DFT results

AlN(0001) with three of every four top Al atoms bonded to NH2 and the fourth to NH3, recoil ejection of NH2 from the surface, one run with NH2 recoiling as a unit at an initial 5.31 eV along the outward normal, bound to the surface by 1 N–Al bond, its N starting 0.57 Å below the uppermost atom, 1.00 nm² supercell at 0 K / r2SCAN molecular dynamics / rise of the NH2 (at 75.41 fs) 3.51 Å / rise of the NH2 (at 93.41 fs) 4.03 Å